Formula	Symmetry	System	Theory	Remark	Result
Pt3Cu4Sn	C2/m	on the lattice of Pt3Pd4Sn	HSE06	-	density of states within about 0.2 eV of the Fermi level 0.244 states/eV per atom
Mn2CoIn	F-43m	-	GGA-PBEsol	doubtful	density of states within about 0.2 eV of the Fermi level 0.553 states/eV per atom; mean Fermi velocity 1.745 10⁵ m/s; spin polarisation near the Fermi level 18.50 %; largest spin moment on one atom 3.081 μB
ZrNiGe	P4/nmm	-	optPBE-vdW	-	density of states within about 0.2 eV of the Fermi level 0.510 states/eV per atom
SrPtGa6	P4/mmm	-	MS-PBEl	-	density of states within about 0.2 eV of the Fermi level 0.311 states/eV per atom